First-principles data

* Si dangling-bond defect of the N_2O≡Si type near the interface of Si4O5N2 on Si(001), 1.9 Å into the amorphous Si4O5N2 from interface 1, total charge 0, reaction: Si• + H2S → Si-SH + H: LC-ωPBE (remark: one path at one site in one model; not checked against measurements) initial-state energy, EIS, with the lone neutral dangling bond and H2S in the gas phase as the energy zero 0.10 eV, relative energy of the transition state (zero: separated neutral dangling bond and H2S gas molecule) 0.77 eV, energy of the reaction-path end point relative to the neutral dangling bond and H2S at infinite separation 0.63 eV